{"formula": "ordered ScTe0.5S0.5", "sg": "#160", "case": "+1% biaxial strain in the (10-10) plane", "xc": "PBEsol", "volume [A^3/atom]": 20.6}